When Ta₄Fe₂Rb₂O₁₃ (C2/m, #12) is calculated with r2SCAN, the largest local spin magnetic moment μ_spin is 3.640 Bohr magnetons.
We ran PBE+U on ScBi2FeO6 (R3) (+1% biaxial strain in the (0001) plane, other dimensions held) and found that its largest local spin magnetic moment μ_spin is 4.237 Bohr magnetons.
When LiCr2InF8 (I422) is calculated with LDA+U, the largest local spin magnetic moment μ_spin is 3.772 Bohr magnetons.
When Co₂Sr₂BaO₆ (I4/mmm, #139) is calculated with r2SCAN, the largest local spin magnetic moment μ_spin is 2.730 Bohr magnetons.
When Mn₂BaO₄ (Cmcm, #63) is calculated with PBE+U, the largest local spin magnetic moment μ_spin is 3.960 Bohr magnetons.
We ran PBE on MnCdTe₂ (Cmmm, #65) (+2% (100) biaxial strain, out-of-plane dimension fixed) and found that its largest local spin magnetic moment μ_spin is 4.100 Bohr magnetons, its energy relative to the unstrained structure is 7.158 meV per atom and its average in-plane stress (tensile positive) is 2.138 GPa.
We ran WC on Ni₂Rb₃KO₄ (Amm2, #38) (+2.4% (001) biaxial strain, out-of-plane dimension fixed) and found that its largest local spin magnetic moment μ_spin is 1.187 Bohr magnetons.
We ran PBEsol on NdBa₂SbO₆ (R3̄, #148) (ε_[0001] = -2.4%, uniaxial) (remark: doubtful: the run may have ended in a false, metastable or unconverged electronic or spin state) and found that its largest local spin magnetic moment μ_spin is 2.806 Bohr magnetons, its energy relative to the unstrained structure is 20.32 meV per atom and its σ (uniaxial, tension positive) is -3.792 GPa.